Simulation summary

- ZnHfO3 (R3c, No. 161): HSE06 computed band gap 5.36 eV